First-principles data

Calculations on CH3CHCH2 adsorbed on Mo(111) with RPBE//rev-vdW-DF2 (remark: the same calculation in rev-vdW-DF2 missed its lab check) yield a chemisorption or physisorption energy (negative if bound) of -0.54 eV and a formation energy relative to CH₄(g) and H₂(g) of 2.50 eV.

Calculations on SiH₄/α-cristobalite SiO₂(101) with 4.9 F nm⁻² (non-dissociative adsorption, θ = 0.61 nm⁻²) with rev-vdW-DF2//r²SCAN+rVV10 (remark: not checked against measurements) yield an E_slab+ads − E_slab − E_ads,free of -0.18 eV.